DFT results

At the r2SCAN+D3(BJ) level, CsGaSe2 in C2/c (remark: doubtful) shows an electron effective mass of 0.69 mₑ.
According to AM05, LuGa2N3 in Imm2 has an electron effective mass of 0.23 mₑ.
According to HSE06 hybrid DFT, Ba4AsSbBr2 in P2/m (remark: doubtful) has an electron effective mass of 0.44 mₑ.
At the DFT (PBEsol) level, LiHfRhGe in F-43m shows an electron effective mass of 0.59 mₑ.
According to HSE06 hybrid DFT, HgMn3Se3Te in P3m1 (remark: not the ground state) has an electron effective mass of 0.10 mₑ.
According to MS-PBEl, Ra2SeF2 in I4/mmm has an electron effective mass of 0.27 mₑ.
At the DFT-LDA level, BaTeWO6 in P3 shows an electron effective mass of 3.16 mₑ.
At the WC level, Cd4HgS5 in R3m shows an electron effective mass of 0.08 mₑ.